Computed values

Calculations on IrCuAl2 [Cmme] with vdW-DF3-opt1 yield a density of states within about 0.4 eV of the Fermi energy of 0.097 states/eV per atom.

With r2SCAN, we obtain for Mg2La8Ag4ZnCu [P2/m, #10] (remark: doubtful: the cell and its end members may not have kept one structure) a mixing energy relative to MgLa4Ag2Zn and MgLa4Ag2Cu in the R-3m structure of -2.071 meV atom⁻¹.

Calculations on the (100) facet of RaMnSbF [P4/nmm, #129] (thickness t = 4.5 Å) with HSE03 (remark: not the ground state) yield a largest local spin magnetic moment μ_spin of 4.048 μ_B.

With r2SCAN, we obtain for the (110) facet of VPt4Pd2 [C2/m, #12] (thickness t = 10.5 Å) a surface energy σ of 1.99 J m-2.

Calculations on TiNiAl3 [Cmcm, #63] with r2SCAN yield a crystal density of 4.328 g/cm^3, a mean nearest-neighbor separation of 2.563 Å, a unit cell dimension a of 4.117 Å, a cell parameter along the b axis of 17.51 Å, a lattice parameter c of 3.993 Å and a mean bond length at the Ti site for 12-fold coordination of 2.722 Å.

Calculations on a (110)-oriented film of HfTiMnRh (≈9 Å thick, Mn → Re substitution at the outermost Mn sites) with HSE06 yield an electron work function of 4.64 eV.

With r2SCAN, we obtain for a substitutional Ga impurity at the Ge site (site 1 of 3) in La2Pd3AgGe4 [C222, #21] (1 in every 12 substituted) a unit cell dimension a of 6.204 Å, a cell parameter along the b axis of 6.212 Å, a lattice parameter c of 10.28 Å, a mean distance between the dopant and its 4 nearest neighbours of 2.531 Å and a change in cell volume per atom of -0.110 %.

Calculations on the (110) facet of LaCu2F6 [C2/m, #12] (thickness t = 7.4 Å) with r2SCAN+D4 yield an E_vac − E_VBM of 5.07 eV.

Calculations on a neutral Nb vacancy (site 3 of 7) in Nb13W3 [Amm2, #38] (supercell of 32 atoms) with r2SCAN+SOC yield a density of states within about 0.4 eV of the Fermi energy of 1.083 states/eV per atom.

Calculations on the (11-20) surface of Ca2TeCl2 [P-3m1] (9.0 Å film) with PBEsol yield a surface energy σ of 0.46 J m-2.

With HSE06, we obtain for a neutral Te interstitial in Cd4ZnSe4Te [Cm, #8] (30-atom supercell, referenced to the pure elements) (remark: doubtful: it includes the strain energy of another functional's geometry) an E_form of 2.01 eV.

With TASK, we obtain for YScAgZn [F-43m, #216] a density of states within about 0.2 eV of the Fermi energy of 0.605 states/eV per atom and an average Fermi velocity of 5.066 10⁵ m/s.

With r2SCAN, we obtain for the (10-10) facet of Ti6MnP2 [P-62m, #189] (thickness t = 5.9 Å) (remark: doubtful: the reference from which the result counts may be unsound) a surface energy σ of 1.81 J m-2.

With HSE06, we obtain for the (110) facet of Hf4CN3 [P4/mmm, #123] (thickness t = 11.3 Å) a density of states within about 0.2 eV of the Fermi energy of 0.232 states/eV per atom.

With PBEsol+DMFT, we obtain for Co4Pt [I4/m] a largest paramagnetic-state d-shell local moment at long times of 0.841 μ_B, an instantaneous d-shell moment (maximum over sites) of 1.649 μ_B and a quasiparticle mass enhancement factor m*/mb of 2.300.

Calculations on Ba2Ca2Sn2As3P [Cm, #8] with r2SCAN yield an average volume per atom of 30.1 Å³ per atom.

Calculations on a substitutional Pb impurity at the Bi site in YBiO3 [C2/c, #15] (1 in every 8 substituted) with PBEsol yield a net spin magnetisation per cell of 1 μ_B and a largest local spin magnetic moment μ_spin of 0.169 μ_B.

With PBEsol, we obtain for Nb2B [Pnnm, #58] a density of states within about 0.4 eV of the Fermi energy of 0.748 states/eV per atom.

With PBEsol, we obtain for ScNi2Pt2Zn [Imm2, #44] a calculated energy band gap of 0.00 eV.

With HSE03, we obtain for Zr4TiN5 [I4/m, #87] a density of states within about 0.2 eV of the Fermi energy of 0.351 states/eV per atom.

With SOGGA, we obtain for the (101) facet of YSc4Pd5 [P4/mmm, #123] (thickness t = 13.0 Å) an electron work function of 3.62 eV.

Calculations on a substitutional Pb impurity at the Mg site in Ba2SrMg [P4/mmm, #123] (1 in every 8 substituted) with r2SCAN+SOC yield a density of states within about 0.4 eV of the Fermi energy of 1.158 states/eV per atom.

With HSE06, we obtain for Mn4CoPd2Ni [I4/mmm, #139] a density of states within about 0.4 eV of the Fermi energy of 0.236 states/eV per atom, a spin polarization near the Fermi level of -9.19 % and a largest local spin magnetic moment μ_spin of 4.046 μ_B.

With r2SCAN+D3(BJ), we obtain for a substitutional Ga impurity at the In site in β-InSe (1 in every 16 substituted) a unit cell dimension a of 4.003 Å, a lattice parameter c of 17.00 Å, a mean distance between the dopant and its 4 nearest neighbours of 2.524 Å and a change in cell volume per atom of -1.097 %.

With PBEsol, we obtain for Pd5S2 [C2/c] a density of states within about 0.4 eV of the Fermi energy of 0.605 states/eV per atom, a GH of 31.37 GPa, an aggregate Young's modulus Y (VRH) of 88.32 GPa, a Poisson's ratio (Voigt–Reuss–Hill average) of 0.408, a longitudinal wave velocity of the polycrystalline aggregate of 4.568 km s⁻¹ and a transverse acoustic velocity vT in polycrystalline form of 1.804 km s⁻¹.

With HSE06, we obtain for GdNiP [P63/mmc, #194] a largest local spin magnetic moment μ_spin of 7.145 μ_B.

With PBEsol, we obtain for InAlSe2 [C2/c, #15] an average volume per atom of 25.0 Å³ per atom.

Calculations on the (10-10) facet of La2Cu6P3 [P-62m, #189] (thickness t = 18.5 Å) with r2SCAN yield a surface energy σ of 0.93 J m-2.

Calculations on Fe2CoPt3 [P2/m, #10] with PBEsol yield a longitudinal wave velocity of the polycrystalline aggregate of 4.922 km s⁻¹, a transverse acoustic velocity vT in polycrystalline form of 2.642 km s⁻¹ and a θD from the mean sound velocity of 370.8 K.

With r2SCAN+rVV10, we obtain for the (110) facet of FrRbMnF6 [F-43m, #216] (thickness t = 6.3 Å) a largest local spin magnetic moment μ_spin of 2.558 μ_B.

With WC, we obtain for Mg2SnGe2O8 [C2/m, #12] a hole effective mass mh* harmonically averaged over directions of 2.815 m_0.

Calculations on a neutral Co antisite on the Al site (site 1 of 3) in NbCo4Al5 [P4/mmm, #123] (40-atom supercell, referenced to the pure elements) with mBEEF (remark: doubtful: it includes the strain energy of another functional's geometry) yield an E_form of 1.42 eV.